Calculated properties

interstitial H in amorphous InGaZnO4 (cooled at 3 K/ps), 168-atom sample no. 8, Fermi level at the conduction band minimum, against ½H2 | HSE06 (relaxed in HSE06) (remark: a learned potential made the glass; the activation energy is too high, to judge by measurements) | combined formation (lowest) and long-range migration energy, E_f + Eb, in the +1 charge state 0.33 eV
an O vacancy in amorphous In-Ga-Zn oxide (In:Ga:Zn = 4:1:1), 174-atom sample no. 5, Fermi level at the conduction band minimum, against ½O2 | r²SCAN (remark: a learned potential made the glass; not checked against measurements; a lower path may be missing) | combined formation (lowest) and long-range migration energy, E_f + Eb, in the +2 charge state 3.01 eV
an O vacancy in amorphous In-Ga oxide (In:Ga = 1:2), 180-atom sample no. 5, Fermi level at the conduction band minimum, against ½O2 | HISS (remark: a learned potential made the glass; not checked against measurements; the highest saddle's energy is only estimated) | combined formation (lowest) and long-range migration energy, E_f + Eb, in the +2 charge state 4.79 eV
an O vacancy in amorphous In-Ga-Zn oxide (In:Ga:Zn = 1:3:2), 168-atom sample no. 1, Fermi level at the conduction band minimum, against ½O2 | HISS (remark: a learned potential made the glass; not checked against measurements; corrected for the glass's own relaxation) | combined formation (lowest) and long-range migration energy, E_f + Eb, in the +2 charge state 5.37 eV
hydrogen interstitial defect in a-In-Ga-O, In/Ga = 3/1, EF at CBM, ½H2 as reference state, 180-atom structure no. 4 | DD-PBE0 (remark: a learned potential made the glass; the activation energy is too high, to judge by measurements) | combined formation (lowest) and long-range migration energy, E_f + Eb, in the +1 charge state 0.28 eV